Calculated properties

Crystal  Symmetry  Method  Calculated least direct gap [eV]  Calculated band gap with spin-orbit coupling [eV]
C6H9AsO6  R3c  hybrid DFT (HSE06)  6.40  6.29